Al6 Ba1 Hf1 Ni4 [P6/mmm], -2% uniaxial strain along [1-100] / MACE-MPA-0 (machine-learned potential) / energy relative to the unstrained cell 2.319 meV/atom / uniaxial stress, positive in tension -2.496 GPa